DD-PBE0 run on H at an interstitial site in a-SnO2, 156-atom sample no. 2, Fermi level at the conduction band minimum, against ½H2 (remark: a learned potential made the glass; the activation energy is too high, to judge by measurements on In-Ga-Zn oxides) finished: formation energy of the most stable site plus percolation barrier for migration, charge +1 = 0.00 eV